When O13Ti8 (space group R-3) is calculated with hybrid DFT (HSE06), the hole Fermi surface complexity factor (HSE06) is 0.9, the HSE06 hole effective mass along the lightest direction is 0.63 mₑ, the maximum effective mass of holes over all directions with the HSE06 hybrid functional is 0.98 mₑ, the smallest HSE06-calculated vertical energy distance from the hole band to the next band near the VB edge is 0.32 eV, the assured HSE06 complexity factor for holes is 0.9 and the assured hole DOS mass m_dh calculated with the HSE06 hybrid functional is 0.77 mₑ.
When Er2GeSi2 (space group Immm) is calculated with DFT (r2SCAN) (remark: 4f moments left out), the total magnetic moment per atom is 0.0 Bohr magnetons per atom.